Calculated properties

AgAlTiS4 (C2); r2SCAN meta-GGA; effective mass of electrons 0.89 mₑ